First-principles data

rev-vdW-DF2 gives a neutral Mo-on-Se antisite (next to 3 Mo) in MoNbSe4 (P-6m2) (24-atom cell) an electronic density of states near the Fermi level (within about 0.4 eV) of 0.505 states/eV per atom.

GGA-PBE predicts that HfN3TiZr(010) (Imm2, No. 44) (film thickness 6.7 Å) has a surface energy σ of 1.34 J/m^2.